Computed values

At the DFT (r2SCAN) level, Sn on Zn's site in zinc-blende ZnS (F-43m) shows a d_min(Sn–S), q = +2 of 2.39 Å and a displacement of Sn from the lattice site in charge state +2 of 0.03 Å.

At the DD-RSH-CAM level, Sn on Sb's site in stibnite Sb2S3 (Pnma) (on the 4c site with 5 S neighbours at a mean 2.70 Å) shows a d_min(Sn–S), q = +1 of 2.40 Å, a displacement of Sn from the lattice site in charge state +1 of 0.55 Å, a d_min(Sn–S), q = -1 of 2.62 Å and a displacement of Sn from the lattice site in charge state -1 of 0.22 Å.